Calculated properties

DD-PBE0 on HSE06 geometries run on monoclinic HfO2, substitutional Sn impurity at the Hf site complexed with a substitutional S impurity at the O site, charge -1, spin 1/2, on the O site with 3 Hf at a mean 2.08 Å, about C1 symmetry, nucleus: O with 3 Hf at 2.07 to 2.12 Å, 5.01 Å from the atom with the most spin (remark: this charge is never the stable one) finished: ¹⁷O A_iso = -11.3 MHz, anisotropic ¹⁷O hyperfine coupling constant b (A∥ = a + 2b) = -3.54 MHz, integrated spin magnetization in the atom's Voronoi volume = 0.026 electrons